## a-InGaZnO4 obtained at a quenching rate of 3 K ps⁻¹, O atom (bonded to 2 Ga and 1 Zn at 1.80 to 1.98 Å), pristine, quenched model 5
r²SCAN with semicore states results
remark: such values missed their lab check; a learned potential made the glass; the sign means little, as η is near 1
C_Q (e²qQ/h) of ¹⁷O: 4.34 MHz